[r²SCAN + transition-state theory with r²SCAN vibrations] PdSi in Pnma, no. 62, no deviation from stoichiometry (remark: this method missed its lab check on diffusion in compounds; a lower path may exist): -d ln D/d(1/k_BT) at 300 °C, D being the net-transport (not tracer) diffusivity of Pd along a = 2.41 eV, log10 D_Pd (cm²/s) at 100 °C, ∥ a, net transport, not tracer = -34.5, log10 D_Pd (cm²/s) at 300 °C, ∥ a, net transport, not tracer = -23.1, log10 D_Pd (cm²/s) at 400 °C, ∥ a, net transport, not tracer = -19.9, a-axis diffusion prefactor D_0 for net transport of palladium, not tracer = 0.01 cm²/s, activation volume for net-transport (non-tracer) diffusion of Pd along the a axis = 1.04 atomic volumes